Simulation summary

Task: estimate the PBEsol result for SnSi$_9$ [R3m].
Answer: ΔE$_f$ 0.07 eV/atom

Q: What does PBE give for CuGaO2 [Cmmm] (started as Cmmm (form 1))?
A: The ΔE$_f$ is -1.11 eV/atom.

Q: What does PBEsol give for Al$_2$Ni$_3$Ti [P-3m1]?
A: The ΔE$_f$ is -0.65 eV/atom.

Q: What does rev-vdW-DF2 give for SbB$_2$N$_3$ [R-3c]?
A: The ΔE$_f$ is -0.26 eV/atom.

Q: What does PBE give for Sn$_2$ScKO$_6$ [P4/mmm]?
A: The ΔE$_f$ is -1.81 eV/atom.

Task: estimate the PET-OMat-S+D3(BJ) (machine-learned potential) result for K2NiCl4 [P4/mmm].
Answer: ΔE$_f$ -1.61 eV/atom

Q: What does rSCAN give for CaLaAuSi3 [Amm2] (remark: doubtful: it includes the strain energy of another functional's geometry)?
A: The ΔE$_f$ is -0.71 eV/atom.

Q: What does r²SCAN+D3(BJ) give for In$_2$B$_2$N$_3$P [P3m1]?
A: The ΔE$_f$ is 0.26 eV/atom.

Task: estimate the PBE result for PbGeO$_2$S$_2$ [Cmmm].
Answer: ΔE$_f$ -0.46 eV/atom

Q: What does MACE-MPA-0 (machine-learned potential) give for HfV$_2$CN$_2$ [P3m1]?
A: The ΔE$_f$ is -1.02 eV/atom.

Q: What does LDA give for corundum-type Ta$_2$Mg$_4$O$_9$ (remark: doubtful: it includes the strain energy of another functional's geometry)?
A: The ΔE$_f$ is -3.18 eV/atom.

Task: estimate the LDA result for GaAlN2 [P3m1] (remark: doubtful: it includes the strain energy of another functional's geometry).
Answer: ΔE$_f$ -1.27 eV/atom

Task: estimate the PBE result for Hf$_2$PbSiO$_8$ [P3m1] (remark: doubtful: it includes the strain energy of another functional's geometry).
Answer: ΔE$_f$ -2.47 eV/atom

Task: estimate the PBE result for RuBaO$_2$S [P4/mmm].
Answer: ΔE$_f$ -1.20 eV/atom

Q: What does PBE give for WPtSr$_2$O$_6$ [I4/m]?
A: The ΔE$_f$ is -2.14 eV/atom.

Q: What does PBEsol give for TlVCSn [P3m1] (remark: doubtful: it includes the strain energy of another functional's geometry)?
A: The ΔE$_f$ is 0.98 eV/atom.

Q: What does PBE give for LiInTe$_2$ (lithium indium telluride) [R3m] (remark: doubtful: it includes the strain energy of another functional's geometry)?
A: The ΔE$_f$ is -0.57 eV/atom.

Task: estimate the r2SCAN result for Ga5AlP4As2 [Cm] (remark: doubtful: it includes the strain energy of another functional's geometry).
Answer: ΔE$_f$ -0.52 eV/atom

Task: estimate the MS2 result for HgCs$_2$PBr$_6$ [P4/mmm] (remark: doubtful: it includes the strain energy of another functional's geometry).
Answer: ΔE$_f$ -1.00 eV/atom

Task: estimate the PBEsol result for HfCr$_2$CN$_2$ [I4/mmm] (remark: not the ground state).
Answer: ΔE$_f$ -0.60 eV/atom

Task: estimate the PBEsol result for Pb2ZrSnO6 [R3m].
Answer: ΔE$_f$ -2.09 eV/atom

Q: What does r²SCAN+rVV10 give for TiReS4 [P-6m2] (remark: doubtful: it includes the strain energy of another functional's geometry)?
A: The ΔE$_f$ is -0.92 eV/atom.

Task: estimate the vdW-DF-cx result for ZrHfBa$_2$O$_6$ [P4/mmm] (remark: doubtful: it includes the strain energy of another functional's geometry).
Answer: ΔE$_f$ -3.67 eV/atom

Q: What does SevenNet-0 (machine-learned potential) give for ZnBeSe$_2$ [I-42d]?
A: The ΔE$_f$ is -0.75 eV/atom.

Q: What does BLYP give for CaV$_2$O$_6$ (calcium metavanadate) [C2/m]?
A: The ΔE$_f$ is -2.88 eV/atom.
When it is measured, the formation enthalpy is -2330 kJ/mol (298 K).

Q: What does rev-vdW-DF2 give for Pb$_3$C$_2$Ge [P3m1]?
A: The ΔE$_f$ is 1.18 eV/atom.

Task: estimate the r2SCAN result for PbNa$_2$PBr [Cmmm].
Answer: ΔE$_f$ -0.60 eV/atom

Task: estimate the BLYP result for SnGe$_3$Se$_4$ [Cm] (remark: doubtful: it includes the strain energy of another functional's geometry).
Answer: ΔE$_f$ -0.16 eV/atom

Task: estimate the PBE result for CrLiC$_2$O$_6$ [R32].
Answer: ΔE$_f$ -1.61 eV/atom

Task: estimate the PBE result for NbV$_4$N$_5$ [R-3m] (remark: doubtful: it includes the strain energy of another functional's geometry).
Answer: ΔE$_f$ -0.94 eV/atom

Task: estimate the WC result for an ultrathin sheet of NiMgClBr$_3$ (remark: doubtful: it includes the strain energy of another functional's geometry).
Answer: ΔE$_f$ -1.16 eV/atom

Task: estimate the r2SCAN result for rammelsbergite (nickel diarsenide) (remark: doubtful: it includes the strain energy of another functional's geometry).
Answer: ΔE$_f$ -0.28 eV/atom